We ran r²SCAN on Sn grain-boundary diffusion in fcc Rh along the Σ5 (310)[001] symmetric tilt boundary (remark: this method missed its lab check) and found that its migration barrier of the Sn_Rh–V_Rh complex in the [001] direction is 1.37 eV, its migration barrier of the Sn_Rh–V_Rh complex in the [1-30] direction is 1.39 eV and its Em^[001] (Sn interstitial/interstitialcy) is 1.44 eV.